DFT results

VTiN (P4/nmm) by DFT-PBEsol => formation energy -1.33 eV/atom
dolomite MgCaC2O6, uniaxial [0001] strain of +1% by DFT-r2SCAN => E_strained − E_unstrained 0.177 meV per atom, axial stress under uniaxial loading (tensile positive) 0.888 GPa